DFT results

PbSbAsO6 (No. 163), -1.2% biaxial strain in the (0001) plane by MACE-MPA-0 (machine-learned potential) → strain energy per atom 3.641 meV per atom, mean in-plane stress (negative in compression) -3.430 GPa
HfZrPb2O6 (No. 25), +0.8% uniaxial strain along [001] by CHGNet 0.3.0 (machine-learned potential) → strain energy per atom 0.214 meV per atom, uniaxial stress (tension positive) 0.571 GPa
rutile TiO2 (No. 136), +1.5% biaxial strain in the (001) plane by Buckingham (force field) → strain energy per atom 6.235 meV per atom, mean in-plane stress (negative in compression) 6.434 GPa
rock-salt ZrN, +2.4% biaxial strain in the (001) plane, other dimensions held by PET-MAD-S 1.6 (machine-learned potential) → strain energy per atom 22.54 meV per atom, mean in-plane stress (negative in compression) 11.79 GPa
rhombohedral SbI3 (No. 148), +3% biaxial strain in the (0001) plane by PBE+D3 → strain energy per atom 7.267 meV per atom, mean in-plane stress (negative in compression) 0.902 GPa
LiSbO2 (P4mm), -1.6% uniaxial strain along [110] by rev-vdW-DF2 → strain energy per atom 2.105 meV per atom, uniaxial stress (tension positive) -2.965 GPa
SnGe4Si (No. 5), +3.6% shear strain between [100] and [010] by PET-OMAD-S (machine-learned potential) → strain energy per atom 4.072 meV per atom, shear stress σ_s 1.684 GPa
SnCuAg2 (No. 25), -0.8% biaxial strain in the (001) plane by PET-OMAD-S (machine-learned potential) → strain energy per atom 0.897 meV per atom, mean in-plane stress (negative in compression) -0.874 GPa
TiMg7 (No. 187), +1.5% biaxial strain in the (0001) plane by EAM (force field) → strain energy per atom 2.790 meV per atom, mean in-plane stress (negative in compression) 1.310 GPa
ZnCdSSe (No. 25), +2% biaxial strain in the (010) plane by PBEsol → strain energy per atom 5.817 meV per atom, mean in-plane stress (negative in compression) 2.079 GPa
GeSi2O6 (No. 21), +0.8% biaxial strain in the (001) plane by PBE (remark: doubtful: it includes the strain energy of another functional's geometry) → strain energy per atom -1.645 meV per atom
delta-WN (No. 187), +1.6% biaxial strain in the (0001) plane by SevenNet-l3i5 (machine-learned potential) → strain energy per atom 9.624 meV per atom, mean in-plane stress (negative in compression) 8.956 GPa
Ga2PAs (No. 8), -0.8% uniaxial strain along [001] by MACE-MPA-0 (machine-learned potential) → strain energy per atom 0.412 meV per atom, uniaxial stress (tension positive) -0.735 GPa
WMoO6 (Fm-3m), +0.5% uniaxial strain along [111] by PBE → strain energy per atom 0.197 meV per atom, uniaxial stress (tension positive) 0.912 GPa
CdF2 (P42/mnm), +2.4% biaxial strain in the (001) plane, other dimensions held by PBE → strain energy per atom 7.852 meV per atom, mean in-plane stress (negative in compression) 3.120 GPa
LuLaRu6Si4 (P6/mmm), -1% biaxial strain in the (0001) plane by PET-OMAD-S (machine-learned potential) → strain energy per atom 1.982 meV per atom, mean in-plane stress (negative in compression) -2.059 GPa